Calculations on In5AlAs4Sb2 (#156) with SG4 yield a formation energy of -0.09 eV/atom. With DFT (LDA), we obtain for Ti3Co3GeSi2 (P-6) (remark: doubtful: it includes the strain energy of another functional's geometry) a formation energy of -0.82 eV/atom. With DFT-HSE06, we obtain for CdScPS (#160) a formation energy of -0.99 eV/atom. Calculations on VWTi2C4 (#166) with DFT-r2SCAN yield a formation energy of -0.69 eV/atom. With r2SCAN+D3(BJ), we obtain for HfSnS4 (#12) a formation energy of -1.18 eV/atom. With RPA@r2SCAN, we obtain for Ga4N2PAs (#156) a formation energy of -0.21 eV/atom. With DFT-PBEsol, we obtain for Nb4B2TiSe (P-6m2) a formation energy of -0.48 eV/atom. Calculations on Co2Pd2Ni (I4mm) with DFT-HSE06 (remark: doubtful: it includes the strain energy of another functional's geometry) yield a formation energy of -0.09 eV/atom. Calculations on Mg2LiAlSe4 (#121) with MACE-MPA-0+D3(BJ) (machine-learned potential) yield a formation energy of -1.18 eV/atom. Calculations on LaCuAl4Ge2 (R-3m) with MACE-MPA-0 (machine-learned potential) yield a formation energy of -0.38 eV/atom. With DFT-r2SCAN, we obtain for Sr4V3O10 (#139) (remark: not the ground state) a formation energy of -3.08 eV/atom. Calculations on Zr5In2Ge (#139) with TM (remark: doubtful: it includes the strain energy of another functional's geometry) yield a formation energy of -0.44 eV/atom. Calculations on AlBN2 (#39) with rev-vdW-DF2 yield a formation energy of -1.10 eV/atom. Calculations on ordered Sn0.5Ge0.5C5 (#156) with MS0 yield a formation energy of 0.88 eV/atom. Calculations on Cu4In3Sn3Sb2 (#160) with DFT-PBEsol yield a formation energy of 0.00 eV/atom. With DFT (LDA), we obtain for Ag4In (R-3m) a formation energy of 0.04 eV/atom. With DFT-PBEsol, we obtain for CoCuAl (#107) a formation energy of -0.22 eV/atom. With vdW-DF2, we obtain for Nb3Ti2Se7Te3 (#156) (remark: doubtful: it includes the strain energy of another functional's geometry) a formation energy of -0.71 eV/atom. With AM05, we obtain for YHf2N3 (I4/mmm) (remark: doubtful: it includes the strain energy of another functional's geometry) a formation energy of -2.01 eV/atom. With DFT-HSE06, we obtain for Ti5NbNi6 (Immm) a formation energy of -0.31 eV/atom. Calculations on BaAuRhP2 (#119) with PET-OMat-S (machine-learned potential) yield a formation energy of -0.57 eV/atom. Calculations on VRu3 (P63/mmc) with DFT-r2SCAN yield a formation energy of -0.12 eV/atom. With DFT-PBEsol, we obtain for Cs2KSnOF5 (#107) a formation energy of -2.57 eV/atom. With DFT-r2SCAN, we obtain for CuSi (P63/mmc) a formation energy of 0.45 eV/atom.